Simulation summary

| crystal | space group | case | functional | result |
|---|---|---|---|---|
| W2Ta3 | Fmmm, #69 | under uniaxial strain of -3% in the [100] direction | r²SCAN | volume 17 Å³ per atom |
| Mg4SSe3 | Cm | - | GGA-PBEsol | mean distance from the Mg site to its 4 nearest neighbours 2.540 Å |